| formula | system | method | remark | result |
|---|---|---|---|---|
| adsorbed HI on Rh(111) with preadsorbed Cl at 6.0 atoms/nm² | A = 1.01 nm² | optB88-vdW//rev-vdW-DF2 | the same calculation in rev-vdW-DF2 missed its lab check on clean surfaces | adsorption energy (negative values indicate binding) -0.83 eV |
| cyclo[CCHCHCHCH] adsorbed on Ir(211) precovered with 5.5 O per nm² | 1.09 nm² cell | RPBE//rev-vdW-DF2 | the same calculation in rev-vdW-DF2 missed its lab check on clean surfaces | formation energy relative to CH4(g) and H2(g) 7.00 eV; ΔE_ads relative to the clean surface (positive = weaker adsorption) 0.93 eV |
| dissociation of [Au(C2O4)(H2O)2]⁺ into [Au(C2O4)(OH)(H2O)] and H⁺ in aqueous solution | ligand, in any protonation state: oxalate | LC-ωPBE-D3(BJ)/SMD//B3LYP-D4 with no outer waters and a literature proton hydration energy | the same calculation in ωB97M-V/SMD missed its lab check; the method's mean absolute error on like measurements is 4.1 log units | ionisation constant pKa at 25 °C -7.1 |
| an O vacancy holding two H in amorphous In-Ga oxide (In:Ga = 1:5) | - | r2SCAN | a learned potential made the glass; not checked against measurements; the RPA puts such levels lower in energy | SD of the (+2/0) CTL over sites 0.23 eV; standard deviation over sites of the transition level ε(+2/0), including any exothermic hop at each charge 0.24 eV |
| amorphous InGaZnO_x (In/Ga/Zn molar ratio 5/1/3) | Zn atom (bonded to 4 O; to 5 O without the defect; 2.51 Å from the defect) at an O vacancy (charge +2; the missing O was bonded to 2 In and 2 Zn; nearest metals In at 2.3 Å, In at 2.5 Å, Zn at 2.5 Å, Zn at 2.7 Å and Zn at 2.8 Å) | HSE06 on r2SCAN geometries | such values missed their lab check; a learned potential made the glass; includes a lasting rearrangement of the glass | C_Q (e²qQ/h) of ⁶⁷Zn 20.2 MHz |
| α-cristobalite SiO2(101) surface with 4.9 single silanol groups per nm² | O atom (in C3H8O2V; bonded to C and V; accepting an H bond from O) of the adsorbed product of the step O-VO(OiPr)2* → O-VHO(OiPr)* + Me2C=O (earlier: VO(OiPr)3 binds at O-H and loses OiPr as iPrOH), adsorbed at a surface density of 0.61 × 10¹⁴ per cm² | r2SCAN ΔSCF on r2SCAN+rVV10 geometries | its lab check passed, but had no case like this; the product may have lower forms | O 1s BE (vs. E_vac of the adsorbate-free surface, one-point calibration to experiment) 537.73 eV; O 1s core-level shift with respect to the substrate line -0.24 eV; O 1s BE shift from the substrate line (initial-state part only) 0.80 eV; final-state term of ΔEB(O 1s) relative to the substrate peak -1.04 eV |
| reaction Cu(hfac)(cod)(g) + 3/2 [Al(N(CH3)2)3]2(g) + 7/2 H2(g) → CuAl2(s) + Al(N(CH3)2)2(hfac)(g) + cod(g) + 7 HN(CH3)2(g) | cod: 1,5-cyclooctadiene, hfac: hexafluoroacetylacetonate | ωB97M-V with measured sublimation enthalpies and rev-vdW-DF2's formation energy of the solid | this method missed its lab check | ΔrH(298 K) 3.16 eV |
| amorphous In-Zn oxide (In:Zn = 5:1) | In atom (with a share of the trapped electrons; neighbours O at 2.05, 2.06 and 2.43 Å; nearest metal In at 2.91 Å; 2.26 Å from the defect) at an O vacancy (charge 0; the missing O was bonded to 3 In; nearest metals In at 2.3 Å, In at 2.3 Å, In at 2.4 Å, In at 2.8 Å and In at 3.2 Å) | r2SCAN ΔSCF | not checked against measurements; a learned potential made the glass | ΔEB(In 3d) with respect to the pristine-film In average 0.02 eV |